compound	system	method	remark	result
clean Ru(0001)	reaction [CH3O3S]* + HfCl4 → Cl* + [CH3O3S]HfCl3* at a full inhibitor layer of methanesulfonic acid (bound by MeSO3H → CH3SO3* + ½ H2; 5.7 per nm²), 1.57 nm² cell, gas at 10 Pa	transition-state theory on optB88-vdW//r²SCAN+rVV10	not checked against measurements; from a constrained structure, not a true saddle; the top may be a constrained point on the way into the layer; with estimated vibrations	log10 of the forward rate per site in s⁻¹, ignoring the reverse reaction (250 °C) -1.5
clean W(110)	reaction HfI4 → HfI3* + I* at a full inhibitor layer of aniline (bound by aniline → C6H6N* + ½ H2; 2.7 per nm²), less one molecule per cell,, 1.48 nm² cell, gas at 10 Pa	transition-state theory on optB88-vdW//r²SCAN+rVV10	not checked against measurements; other bonds change too; with estimated vibrations	log10 of the net rate per site in s⁻¹, ignoring competing reactions (150 °C) 3.9; log10 of the net rate per site in s⁻¹, ignoring competing reactions (250 °C) 3.9; log10 of the net rate per site in s⁻¹, ignoring competing reactions (350 °C) 3.9
amorphous HfO2 with 6.7×10¹⁴ OH/cm²	reaction [C4H9S]* + InMe3 → Me* + [C4H9S]InMe2 (InMe3 = trimethylindium) at a full inhibitor layer of butanethiol (bound by BuSH + OH* → C4H9S* + H2O; 3.3 per nm²), less one molecule per cell,, 1.19 nm² cell	optB88-vdW//r²SCAN+rVV10	not checked against measurements; one patch of a glass that a learned potential made	reaction energy (from the separated reactants to the separated products) 1.81 eV
TiN(111) with NH adsorbed at full coverage in the would-be N positions of the next layer	reaction Mo(CO)6 → Mo(CO)5* + CO, 0.93 nm² cell, gas at 10 Pa	transition-state theory on rev-vdW-DF2//r²SCAN+rVV10	not checked against measurements	Arrhenius activation energy of desorption of the gaseous product (250 °C) 0.10 eV; log10 of the rate constant of desorption of the gaseous product in s⁻¹ (250 °C) 12.6
amorphous SiO2 with 4.1×10¹⁴ OH/cm²	reaction [C6H5O]* + MoCl5 → Cl* + [C6H5O]MoCl4 at a full inhibitor layer of phenol (bound by phenol + OH* → C6H5O* + H2O; 4.1 per nm²), less one molecule per cell,, 1.45 nm² cell	rev-vdW-DF2//r²SCAN+rVV10	not checked against measurements; an unconfirmed saddle; one patch of a glass that a learned potential made; the slab has a lower form	transition-state energy (relative to the separated reactants) 0.93 eV; activation barrier (from the adsorbed state) 1.54 eV
clean Cu(110)	MoO2Cl2 adsorbed, 1.08 nm² cell	RPBE//r²SCAN+rVV10	not checked against measurements; a structure isn't fully relaxed	molecular adsorption energy (negative if bound) -0.40 eV